LiGaSiSe4 (I-4) by HSEsol → formation energy from the elements -0.8 eV atom⁻¹
triclinic ordered InTe0.5Se2.5 (P1) by r²SCAN+rVV10 → formation energy from the elements -0.4 eV atom⁻¹